DFT results

SevenNet-l3i5 (machine-learned potential) gives Pb2TiNbO6 (P4/mmm, #123) (remark: without LO-TO splitting) a highest optical phonon frequency at Γ of 547 cm^-1.

DFT-PBE gives Ru3Ni3P4 (Pmm2, #25) (+0.8% axial strain in the [001] direction) a maximum first-shell bond length around phosphorus of 2.584 Å and a mean ε_trans of -0.373 %.